DFT results

formula	symmetry	case	functional	remark	result
the gas-phase reaction CH3CH(OH)CH2NCH2 → CH3CH(CH2)OH + CH2N	-	-	r2SCAN+rVV10//PBE0-D3(BJ)	not checked against measurements	reaction enthalpy at 298 K 288.0 kJ/mol
one Re atom on free-standing monolayer h-BN with a single N vacancy	-	at the transition state for passing through	r2SCAN+rVV10	-	height above the sheet's mid-plane 0.87 Å; Bader charge of Re 0.34 e; Hirshfeld moment of Re 1.09 μB; net spin moment 2 μB; shortest Re-B distance 1.93 Å; shortest Re-N distance 1.94 Å
amorphous Ga-Zn oxide (Ga:Zn = 1:5)	-	H atom (neighbours Zn at 1.72 Å (which has 3 O); nearest O at 2.41 and 2.43 Å) with the most spin in its sphere at an O vacancy holding two H (charge +1; as two H on metals; the missing O was bonded to 2 Ga and 1 Zn; nearest metals Ga at 1.7 Å, Zn at 1.8 Å, Ga at 2.9 Å, Zn at 3.5 Å and Zn at 3.5 Å)	LAK on r2SCAN geometries	a learned potential made the glass; this form is never the stable one in HSE06	net s spin on the atom (in its PAW sphere) 0.213 electrons
hydroxylated (0001) surface of α-Al2O3 with a bridging OH density of 15.3 nm⁻²	-	reaction O-AlMe(OiPr)* → O-AlMe(OH)* + MeCH=CH2 (alkene elimination; following O-H* + AlMe2(OiPr) → O-AlMe(OiPr)* + CH4; the grafted Al is bonded to one O and one OH of the surface), 1.37 nm² simulation cell	r2SCAN+rVV10	not checked against measurements	reaction energy (to the separated products) 0.89 eV; reaction energy (to the adsorbed products, before desorption) 0.46 eV; desorption energy of the gaseous product 0.44 eV
rock-salt MgO	-	(001) film at -1% biaxial strain, space group I4/mmm, pseudocubic axes a ≤ b	PBEsol	not checked against measurements	lattice constant a 4.168 Å; lattice constant b 4.168 Å; lattice constant c 4.237 Å; volume per formula unit 18.41 Å³
single gas-phase pair of neutral Na and Tl atoms	-	energies in the center-of-mass system, collision at zero impact parameter, lowest state found	scalar-relativistic PBE0	not checked against measurements; lacks spin-orbit coupling, which matters here	distance of closest approach (at 1 eV) 2.207 Å; distance of closest approach (at 3 eV) 1.956 Å; distance of closest approach (at 10 eV) 1.620 Å; distance of closest approach (at 30 eV) 1.326 Å; distance of closest approach (at 100 eV) 1.038 Å
unsupported (111) nanosheet comprising 6 cationic layers of orthorhombic Pca21-Hf0.5Zr0.5O2	-	adsorbate-free, polar along c, Hf and Zr ordered in alternate layers	r2SCAN+rVV10	not checked against measurements; the k-mesh can miss a band edge	ionisation energy (polarization's positive face) 4.91 eV; ionisation energy (polarization's negative face) 7.21 eV; electron affinity (polarization's positive face) 2.50 eV; electron affinity (polarization's negative face) 4.80 eV; calculated band gap (counting any surface states) 2.41 eV
HfO2	Pca21	C on O's site next to interstitial H, in its lowest form at each charge	r²SCAN	not checked against measurements	relaxation volume (charge +1, Fermi level at the valence band top) 6.4 Å³; relaxation volume (charge +1, Fermi level at the conduction band bottom) 8.2 Å³; slope of the formation energy with tensile biaxial strain in the (001) plane (charge +1, Fermi level at the valence band top) -91 meV/%; slope of the formation energy with tensile strain under uniaxial stress along [100] (charge +1, Fermi level at the valence band top) 12 meV/%
an intermediate of the gas-phase ligand exchange Rh(CH2CHCH2)3 + AlCl3 → Rh(CH2CHCH2)2Cl + Al(CH2CHCH2)Cl2	-	singlet, with both the old and the new bonds	ωB97M-V//ωB97X-D3(BJ)	not checked against measurements	enthalpy at 298 K relative to the separated reactants -102.3 kJ/mol
RhAl	Pm-3m	free-standing 0.45 nm thick (100) film, 3 atomic layers, both faces Al-terminated, 300 K, current along [011]	r²SCAN	not checked against measurements; the relaxation wasn't fully converged; magnetic here, unlike the bulk, perhaps spuriously; functionals differ widely on its moments	ballistic conductance per width (Fermi level shifted by -0.2 eV) 4.93 G₀/nm; ballistic conductance per width (Fermi level shifted by -0.1 eV) 5.10 G₀/nm; ballistic conductance per width (Fermi level shifted by +0.1 eV) 5.39 G₀/nm; ballistic conductance per width (Fermi level shifted by +0.2 eV) 5.46 G₀/nm
bare RuAl(110) surface	-	O atom (bonded to H and C, and to Ru of the surface) of intact adsorbed EtCOOH, at a coverage of 1.00/nm²	PBEsol ΔSCF on r2SCAN+rVV10 geometries	not checked against measurements	core-level O 1s binding-energy shift (relative to O bonded to H and C in gaseous EtCOOH, after adding the adsorbate-free surface's work function) -1.93 eV
gaseous CoOI2	-	name: diiodooxocobalt	PBE0-D3(BJ)//ωB97X-D3(BJ)	not checked against measurements; a ground state's spin is unsure; an electronic state is unsure	adiabatic ionization energy (the cation is rearranged) 8.38 eV; adiabatic electron affinity 4.43 eV
cyclic adsorbate cyclo[CH(CH2CH3)CH2CH2CH2CH2] on a Mo(110) slab	-	-	detailed balance with unit sticking on r2SCAN+rVV10//rev-vdW-DF2	the same calculation in rev-vdW-DF2 missed its lab check on binding energies	log10 of the desorption rate constant in s⁻¹ (200 °C) 7.1; log10 of the desorption rate constant in s⁻¹ (300 °C) 8.8; log10 of the desorption rate constant in s⁻¹ (400 °C) 9.9
dissociative electron attachment to gas-phase Sn(OAc) giving Sn⁻ + OAc	-	-	PBE0-D3(BJ)//ωB97X-D3(BJ)	not checked against measurements	thermochemical threshold energy at 0 K 2.65 eV
Hf0.5Zr0.5O2 in space group Pca2₁ (No. 29)	-	polar-phase (001) in-plane lattice, ε_∥ = +3%, this phase in its lowest-energy epitaxial orientation, single quasirandom Hf16Zr16O64 supercell	r2SCAN+rVV10	-	mean Bader charge of Hf 2.73 e; mean Bader charge of Zr 2.69 e; mean Bader charge of O -1.36 e
beta-silicon nitride	-	complex of C substituting for Si and B substituting for Si (C_Si–B_Si), charge 0, spin 1/2, about C1 symmetry, nucleus: N with 2 Si at 1.72 Å, with the most spin	HSE06	-	isotropic ¹⁴N hyperfine coupling a 24.3 MHz; axial ¹⁴N hyperfine coupling b (A∥ = a + 2b) 37.3 MHz; quadrupole coupling eQVzz/h of ¹⁴N 5.16 MHz; field-gradient asymmetry η 0.65; net spin on the atom (in its Voronoi cell) 0.782 electrons; net s spin on the atom (in its PAW sphere) 0.018 electrons
cubic ZrN (zirconium nitride)	Fm-3m, #225	free-standing (110) slab, 0.49 nm thick,, 3 monolayers	PBEsol on rescaled r2SCAN geometries	this method missed its lab check on elements' work functions	work function 3.33 eV
amorphous 2:3:1 indium-gallium-zinc oxide	-	O atom (bonded to 1 In, 2 Ga and 1 Zn; 2.69 Å from the defect) at an O vacancy holding one H (charge +1; as H on metal; the missing O was bonded to 1 In and 2 Ga; nearest metals Ga at 1.7 Å, In at 2.0 Å, Ga at 2.8 Å, Ga at 2.9 Å and Ga at 3.3 Å)	r²SCAN	such values missed their lab check; a learned potential made the glass	quadrupole coupling C_Q of ¹⁷O 3.22 MHz; field-gradient asymmetry η 0.55
tetragonal WSi2 (tungsten disilicide)	I4/mmm, #139	free-standing (001) slab, 1.95 nm thick,, atomic layers: 15, termination: Si on W (both faces), unrelaxed first interlayer spacing: 1.29 Å, temperature: 300 K, current direction: [110]	PBEsol + non-self-consistent spin-orbit coupling on rescaled r2SCAN geometries	not checked against measurements	ballistic conductance per width 5.94 G₀/nm; ballistic conductance per cross-sectional area 0.236 ×10¹⁵ S/m²; ratio to the bulk's ballistic conductance per area 1.79; ratio to the bulk's conductivity (at the same constant relaxation time) 1.25
reaction Sc(Me-amd)3* → Sc(CH3NC(CH3)NCH2)(Me-amd)2* + H* on Al/Sc-terminated Al3Sc(111)	-	Me-amd: N,N'-dimethylacetamidinate	harmonic transition-state theory on r2SCAN+rVV10//rev-vdW-DF2	the same calculation in rev-vdW-DF2 missed its lab check on barriers	log10 of the forward rate constant in s⁻¹ (200 °C) 4.3; log10 of the forward rate constant in s⁻¹ (300 °C) 5.9; log10 of the forward rate constant in s⁻¹ (400 °C) 7.0; log10 of the backward rate constant in s⁻¹ (300 °C, per site at unit coverages) 2.8; log10 of the reaction probability per collision from the gas (300 °C) 0.0
layered hexagonal Al0.67Sc0.33N with Ge donors on 6.25% of the cation sublattice and compensating metal-site vacancies on 2.08% of it, flat layers imposed	-	zero stress, one Al28Sc16Ge3N48 special quasirandom structure (SQS)	r2SCAN+rVV10	not checked against measurements	energy relative to the wurtzite phase 100.1 meV per formula unit
amorphous TiO2 with 4.1 OH per nm²	-	tetrakis(dimethylamido)hafnium adsorbed on a full inhibitor layer of aniline (bound by aniline + OH* → C6H6N* + H2O; 2.7 per nm²), 1.46 nm² cell	r2SCAN+rVV10	one patch of a glass that a learned potential made	shortest distance from the molecule's Hf to the surface's O 2.24 Å; shortest distance from the molecule's N to the surface's Ti 2.11 Å; height of the precursor's Hf above the undisturbed layer's top heavy atom -1.8 Å; net Bader charge of the adsorbed molecule 0.21 e
gas-phase reaction Hf(CH3O)3Cp + cyclo[CH2SiH2CH2SiH2] → Hf(CH2SiH2CH2SiH2(cyclo[CHCHCHCHCH]))(CH3O)3	-	second reactant: a molecular model of a carbosilane ring of two Si; surface modeled: a low-k organosilicate	PW6B95-D3(BJ)//ωB97X-D3(BJ)	not checked against measurements	reaction enthalpy at 298 K 40.3 kJ/mol
amorphous In-Ga-Zn oxide (In:Ga:Zn = 1:3:2)	-	O atom (neighbours Ga at 1.87 Å (which has 4 O), Ga at 1.95 Å (5 O), In at 2.25 Å (5 O); H at 2.21 Å; 2.21 Å from the defect) at interstitial H (charge 0; as H on metal; nearest metals Zn at 1.9 Å, In at 2.2 Å, Ga at 2.2 Å, Ga at 3.1 Å and Ga at 3.3 Å)	HSE06 on r2SCAN geometries	a learned potential made the glass; the structure isn't a minimum in HSE06; this form is never the stable one in HSE06	net s spin on the atom (in its PAW sphere) 0.006 electrons; net p spin on the atom (in its PAW sphere) 0.112 electrons
amorphous 3:1:2 indium-gallium-zinc oxide	-	O atom (bonded to 3 In and 1 Zn; 2.72 Å from the defect) at an O vacancy (charge +2; the missing O was bonded to 1 In and 3 Zn; nearest metals Zn at 2.2 Å, In at 2.3 Å, Zn at 2.5 Å, Zn at 2.5 Å and Zn at 3.4 Å)	LAK on r2SCAN geometries	such values missed their lab check; a learned potential made the glass	quadrupole coupling C_Q of ¹⁷O -4.09 MHz
4H-silicon carbide	-	silicon–carbon divacancy (v_Si–v_C), 4H polytype, charge +1, spin 3/2, on the hexagonal site of C and the hexagonal site of Si, about C3v symmetry, nucleus: C with 4 Si at 1.88 to 1.89 Å, 2.91 Å from the atom with the most spin, mean of 6 alike	r2SCAN on HSE06 geometries	a state with opposed spins is lower; not HSE06's ground state	net spin on the atom (in its Voronoi cell) 0.046 electrons
the gas-phase dissociation CF3CH=CF2 → CF3CHCF + F	-	parent molecule: 1,1,3,3,3-pentafluoropropene	CCSD(T)//ωB97X-D3(BJ)	not checked against measurements	bond dissociation energy at 0 K 5.45 eV
a parallel bilayer of MoS2 sliding from AbA BcB to AbA CaC stacking	-	under a vertical pressure of 4 GPa, sites lettered from the bottom, anions in capitals	HSE06-D3(BJ) on r2SCAN+rVV10 geometries	not checked against measurements	change in the electrostatic potential step (vacuum above minus below) 199.3 mV; switchable 2D polarization (half the magnitude of the change in the vertical dipole per area) 0.882 pC/m
gas-phase reaction [Bi(OiPr)3]2 → 2 Bi(OiPr)3	-	-	r2SCAN-D4//PBE0-D3(BJ)	not checked against measurements	dissociation enthalpy at 298 K 79.4 kJ/mol
Si(100)-(2×1), with one H on each dimer atom	-	band of the antisymmetric B-Cl stretch of Cl bonded to B (one mode per cell) at the reacting site after the step Si-H* + BCl3 → Si-BCl2* + HCl, 1.2 nm² cell	rev-vdW-DF2	the product may have lower forms	mean length of the stretching bonds 1.757 Å
amorphous 2:1:1 indium-gallium-zinc oxide	-	O atom (bonded to 2 In and 1 Ga at 1.82 to 2.23 Å), no defects, quench #1	r2SCAN with semicore states	such values missed their lab check; a learned potential made the glass	quadrupole coupling C_Q of ¹⁷O 4.42 MHz
aluminum on the gallium site with added fluorine near the interface of a-Al2O3 on a-InGaZnO4	-	0.4 Å into the a-InGaZnO4 from interface 1	r²SCAN	one site in one model; the glass itself may hold the carrier; includes a wider rearrangement of the stack; the same calculation in HSE06 missed its lab check	transition level above valence band of amorphous InGaZnO4 (+1/-1) 0.59 eV